Computed values

crystal	space group	case	theory	remark	surface energy [J/m2]
AgAl7	#166	(11-20) surface plane, 7.2 Å thin film	MACE-MPA-0 (machine-learned potential)	-	0.9
AuAgCu2	#47	(110) surface plane, 4.4 Å thin film	PET-OMat-S (machine-learned potential)	-	0.9
Rb2NbO3F	#107	(100) surface plane, 6.0 Å thin film	r²SCAN+D3(BJ)	-	0.9
KIrS2	P-3m1	(11-20) surface, 7.3 Å film	MS-PBEl	doubtful: it includes the strain energy of another functional's geometry	0.8
caesium iodate (CsIO3)	#31	(110) surface plane, 15.0 Å thin film	DFT-PBEsol	-	0.2
Hf2In4Ga	#127	(100) surface plane, 10.0 Å thin film	DFT-PBEsol	-	1.5
Co2NiSi3	#164	(10-10) surface plane, 13.5 Å thin film	DFT-r2SCAN	-	1.3
FePdNi4	C2/m	(110) surface, 9.6 Å film	EAM (force field)	-	1.9
TiSiC2	#115	(100) surface plane, 4.8 Å thin film	MS-PBEl	doubtful: it includes the strain energy of another functional's geometry	2.1
ScAuSn	#186	(10-10) surface plane, 11.8 Å thin film	HSEsol	doubtful: it includes the strain energy of another functional's geometry	1.6
TiMo2Ga2	#127	(100) surface plane, 16.7 Å thin film	DFT-PBEsol	-	2.8
barium fluosilicate (BaSiF6)	#225	(110) surface plane, 9.0 Å thin film	DFT-PBEsol	-	0.5
Pt2NiZn	#139	(100) surface plane, 9.7 Å thin film	WC	doubtful: it includes the strain energy of another functional's geometry	2.0
Ge2Te3	#166	(11-20) surface plane, 6.1 Å thin film	DFT-PBEsol	-	0.4
WCo3Al2	P4/mmm	(110) surface, 3.9 Å film	DFT-PBEsol	-	2.7
MnPt3Cu	#63	(001) surface plane, 7.7 Å thin film	DFT-r2SCAN	not the ground state	2.0
SrCuSF	#129	(100) surface plane, 5.8 Å thin film	HISS	doubtful: it includes the strain energy of another functional's geometry	0.8
YAlN2	#33	(100) surface plane, 11.9 Å thin film	PET-OMat-S (machine-learned potential)	-	1.3
Ti3InN	#12	(100) surface plane, 4.4 Å thin film	PET-OMAD-S (machine-learned potential)	-	1.6
Ru2CoCuAl4	#99	(110) surface plane, 4.2 Å thin film	LDA+SOC	doubtful: it includes the strain energy of another functional's geometry	2.3
Ba3Au2Ge4	#12	(110) surface plane, 8.3 Å thin film	PET-OMat-S (machine-learned potential)	-	0.5
La6Al7	#166	(10-11) surface plane, 9.9 Å thin film	DFT-PBEsol	-	1.1
strontium metatantalate (SrTa2O6)	#12	(010) surface plane, 5.8 Å thin film	DFT-HSE06	-	0.9
BiGaO3	#148	(11-20) surface plane, 10.3 Å thin film	r²SCAN+D3(BJ)-ATM	-	0.8
SrCo2Ga5	#71	(100) surface plane, 4.0 Å thin film	MACE-MPA-0 (machine-learned potential)	-	1.0
Mg2HgSe3	#9	(010) surface plane, 12.7 Å thin film	DFT-HSE06	-	0.3
Y6Ga2Al	#189	(10-10) surface plane, 20.2 Å thin film	HSE12s	doubtful: it includes the strain energy of another functional's geometry	1.0
Sc4PdNi2Zn	#166	(10-10) surface plane, 6.5 Å thin film	PET-OMat-S (machine-learned potential)	-	1.3
Y2Rh2Au	#127	(100) surface plane, 10.7 Å thin film	PET-OMat-S (machine-learned potential)	-	1.3
Ni4AgAl5	#123	(101) surface plane, 11.3 Å thin film	DFT-r2SCAN	-	2.1
Cd2HgS3	#36	(010) surface plane, 3.6 Å thin film	DFT-HSE06	-	0.2
CaVAs2O8	#12	(100) surface plane, 12.0 Å thin film	DFT-r2SCAN	doubtful: it includes the strain energy of another functional's geometry	1.0